{"formula": "the reactant complex of the gas-phase protolysis ZrCl4 + HCOOH → Zr(HCOO)Cl3 + HCl", "case": "singlet", "xc": "ωB97X-D3(BJ)", "d(H–Cl) for the bond formed by the reaction [Å]": 2.11, "Mayer bond order (MBO) of the H–Cl bond created during the reaction": 0.14}
{"formula": "the transition state of the gas-phase reaction SiCl3(CH2CH2CH3) + B(OH)(OSiH3)2 → SiCl2(CH2CH2CH3)(OB(OSiH3)2) + HCl", "case": "singlet path; second reactant: a molecular model of boron's hydroxyl; surface modeled: silica", "xc": "ωB97X-D3(BJ)", "r_H–Cl (forming bond) [Å]": 1.78, "Mayer bond order of the forming H-Cl bond": 0.32}
{"formula": "transition state of the gas-phase reaction MoOCl4 + Si(OH)(CH3)(OSiH3)2 → MoO(OSi(CH3)(OSiH3)2)Cl3 + HCl", "case": "singlet path; second reactant: a molecular model of a silanol beside a methyl; surface modeled: a low-k organosilicate", "xc": "ωB97X-D3(BJ)", "r_H–Cl (forming bond) [Å]": 1.54, "Mayer bond order of the forming H-Cl bond": 0.54}
{"formula": "the reactant complex of the gas-phase protolysis MoCl4 + CH3CH(CH3)OH → Mo(CH3CH(CH3)O)Cl3 + HCl", "case": "triplet", "xc": "ωB97X-D3(BJ)", "d(H–Cl) for the bond formed by the reaction [Å]": 2.68, "Mayer bond order (MBO) of the H–Cl bond created during the reaction": 0.00}
{"formula": "the gas-phase reaction HCl + Si(O)(OSiH3)2 → SiCl(OH)(OSiH3)2", "case": "second reactant: a molecular model of a silanone, which is an Si=O; surface modeled: silica", "xc": "ωB97X-D3(BJ)", "r(H···Cl) in the product (cleaved bond) [Å]": 3.31, "Mayer's bond order for the ruptured hydrogen-chlorine bond in the reaction product": 0.00, "length of the newly formed H–O bond in the product [Å]": 0.96, "Mayer bond order (MBO) of the newly formed H–O bond in the product": 0.93, "length of the newly formed Si–Cl bond in the product [Å]": 2.06, "Mayer bond order (MBO) of the newly formed Si–Cl bond in the product": 1.12}
{"formula": "transition state for the gas-phase silylation reaction CrO2Cl2 + SiH4 → CrO2(SiH3)Cl + HCl", "case": "on the singlet potential energy surface", "xc": "ωB97X-D3(BJ)", "r_H–Cl (forming bond) [Å]": 1.48, "Mayer bond order of the forming H-Cl bond": 0.48}
{"formula": "gas-phase reaction HCl + cyclo[CH2SiH2CH2SiH2] → CH3SiH2CH2SiH2Cl", "case": "second reactant: a molecular model of a carbosilane ring of two Si; surface modeled: a low-k organosilicate", "xc": "ωB97X-D3(BJ)", "r(H···Cl) in the product (cleaved bond) [Å]": 3.23, "Mayer's bond order for the ruptured hydrogen-chlorine bond in the reaction product": 0.00, "length of the newly formed H–C bond in the product [Å]": 1.10, "Mayer bond order (MBO) of the newly formed H–C bond in the product": 0.93, "length of the newly formed Si–Cl bond in the product [Å]": 2.06, "Mayer bond order (MBO) of the newly formed Si–Cl bond in the product": 1.10}
{"formula": "the transition state of the gas-phase protolysis SiHCl3 + HN(CH3)2 → SiHCl2N(CH3)2 + HCl", "case": "singlet path", "xc": "ωB97X-D3(BJ)", "r_H–Cl (forming bond) [Å]": 1.71, "Mayer bond order of the forming H-Cl bond": 0.47}
{"formula": "pre-reactive complex for the protonolysis reaction WCl5 + CH3OH → W(CH3O)Cl4 + HCl in the gas phase", "case": "multiplicity: doublet", "xc": "ωB97X-D3(BJ)", "d(H–Cl) for the bond formed by the reaction [Å]": 2.60, "Mayer bond order (MBO) of the H–Cl bond created during the reaction": 0.03}
{"formula": "pre-reaction adduct for gas-phase formation of Mo(OSiH2OSiH2OH)Cl4 and HCl from MoCl5 and HOSiH2OSiH2OH", "case": "doublet; second reactant: a molecular model of a pair of neighbouring silanols; surface modeled: silica", "xc": "ωB97X-D3(BJ)", "d(H–Cl) for the bond formed by the reaction [Å]": 2.60, "Mayer bond order (MBO) of the H–Cl bond created during the reaction": 0.00}
{"formula": "the transition state of the gas-phase silylation AlCl3 + SiH2Cl2 → Al(SiHCl2)Cl2 + HCl", "case": "singlet path", "xc": "ωB97X-D3(BJ)", "r_H–Cl (forming bond) [Å]": 1.47, "Mayer bond order of the forming H-Cl bond": 0.53}